Formula  System  Theory  Remark  Result
the reaction cyclo[C(C(C)(CH))CHCHC(CH2)CHCH]* → cyclo[C(C(C)2)CHCHC(CH2)CHCH]* + H* on Ru(0001)  -  optB88-vdW//rev-vdW-DF2  not checked against measurements  reaction energy at infinite separation of the adsorbed species -0.05 eV
clean Mo(110)  reaction Mo(PhEt)2 → C16H19Mo* + H* (by C-H scission; Mo(PhEt)2 = bis(ethylbenzene)molybdenum) at a full inhibitor layer of acetic acid (bound by AcOH → C2H3O* + O* + ½ H2; 3.9 per nm²), less one molecule per cell,, surface cell area 1.54 nm²  rev-vdW-DF2//r²SCAN+rVV10  not checked against measurements; the inhibitors move aside, over an unknown barrier  reaction energy before product desorption, relative to the separated reactants -1.53 eV